DFT results

According to PBEsol ΔSCF on r2SCAN+rVV10 geometries, a C atom (in CH3; bonded to 3 H, and to Al of the surface) of reacted AlHMe2 (split into CH3Al (on O), H (on Al) and CH3 (on Al)) on bare, unpassivated (0001) surface of the α polymorph of Al2O3 (at a coverage of 0.73/nm²) (remark: not checked against measurements; other products may be lower) has a core-level C 1s binding-energy shift (relative to C bonded to 3 H and Al in gaseous AlHMe2) of -1.95 eV.
At the LAK on r2SCAN geometries level, an O atom (bonded to 1 In, 1 Ga and 1 Zn; 2.45 Å from the defect) at interstitial H (charge -1; as H on metal; nearest metals Ga at 1.6 Å, In at 2.3 Å, Zn at 2.7 Å, Ga at 3.0 Å and Ga at 3.0 Å) in a-InGaZnO4 (low density, 4.75 g/cc) (remark: such values missed their lab check; a learned potential made the glass; usually not the lowest form at this charge; includes a lasting rearrangement of the glass) shows a quadrupole coupling C_Q of ¹⁷O of 5.81 MHz.
According to r2SCAN+rVV10//rev-vdW-DF2, an adlayer of atomic F on Al/Rh-terminated RhAl(110) (1.01 nm² cell) (remark: not checked against measurements; the surface itself rearranges; may be far too high, as forms that rebuild the surface were set aside) has a mean formation energy per adsorbate (11.9 per nm², against F2(g)) of -3.76 eV.
At the PBEsol ΔSCF on r2SCAN+rVV10 geometries level, a surface Ir atom (bonded to 9 Ir, and to Cl and Ta of the adsorbate; 0.1 Å above the adsorbate-free surface's top heavy atom; one of 2 alike) beside the adsorbed product of the step TaCl5 → TaCl4* + Cl* on clean Ir(111) surface (at a coverage of 0.98/nm²) (remark: its lab check passed, but had no case like this; the product may have lower forms) shows a core-level Ir 4f7/2 binding energy (from the Fermi level, calibrated to one measured line) of 60.51 eV and a core-level Ir 4f7/2 binding-energy shift (relative to the substrate's own line) of -0.30 eV.